DFT results

Task: estimate the r2SCAN result for rhombohedral Ca3Cu8Pd (space group R3m).
Answer: cell volume per atom 15.7 Å³ per atom

Task: estimate the HSE06 result for tetragonal HgO2Rb2 (space group I4/mmm).
Answer: computed minimum direct band gap 3.65 eV, computed Eg^SOC 3.45 eV and computed SOC-corrected minimum direct gap 3.63 eV

Q: What does r2SCAN+U+rVV10 give for monoclinic AuCuF5 (space group C2/c)?
A: The number of electrons in occupied 3d states per Cu atom is 9.1, the centre of gravity of the occupied Cu 3d states with respect to the top of the valence band is -2.92 eV, the number of electrons in occupied 5d states per Au atom is 8.6, the centre of gravity of the occupied Au 5d states with respect to the top of the valence band is -2.78 eV, the number of electrons in occupied 2p states per F atom is 5.6 and the centre of gravity of the occupied F 2p states with respect to the top of the valence band is -3.03 eV.

Task: estimate the r2SCAN+U result for orthorhombic In2MnO8Te (space group Cmmm).
Answer: compression modulus 178 GPa

Q: What does r2SCAN give for orthorhombic CuRuZr3 (space group Cmcm)?
A: The ΔHf is -0.32 eV/atom.

Task: estimate the r2SCAN result for rhombohedral Au2BaZn (space group R-3m).
Answer: 5d-projected local density of states at the Fermi level per eV per barium atom 0.58, 5d-projected local density of states at the Fermi level per eV per gold atom 0.048 and 3d-projected local density of states at the Fermi level per eV per zinc atom 0.005

Task: estimate the r2SCAN result for orthorhombic CoCuLaY (space group Amm2).
Answer: main component Vzz of the EFG tensor at Co 3.51 ×10²¹ V/m², EFG asymmetry parameter η at the Co site 0.12, abs(CQ) for Co 35.7 MHz, highest Co NQR frequency 7.63 MHz, main component Vzz of the EFG tensor at Cu -7.31 ×10²¹ V/m² and EFG asymmetry parameter η at the Cu site 0.20

Q: What does r2SCAN+rVV10 give for monoclinic BiCl6Ir (space group C2)?
A: The average QTAIM atomic volume of Bi is 20.6 Å^3, the average QTAIM atomic volume of Ir is 14.9 Å^3 and the average QTAIM atomic volume of Cl is 29.3 Å^3.

Task: estimate the r2SCAN result for monoclinic CdInLiO3 (space group P2_1/m).
Answer: cell volume per atom 12.0 Å³ per atom

Q: What does r2SCAN+rVV10 give for monoclinic AsBr2Cd3I (space group Pm)?
A: The energy above the ground-state hull is 34 meV/atom, the cohesive energy (E_coh) is 2.26 eV/atom, the crystallographic density Dx is 5.11 g/cm^3 and the DFT+SOC formation energy is -0.620 eV/atom.

Q: What does r2SCAN+rVV10 give for rocksalt BiNd?
A: The Nd–Bi nearest-neighbor distance is 3.24 angstrom.

Q: What does r2SCAN give for iridium-193 Mössbauer spectra of tetragonal Fe2GaIr (space group P4/mmm)?
A: The iridium isomer shift referenced to metallic iridium is 0.07 mm/s.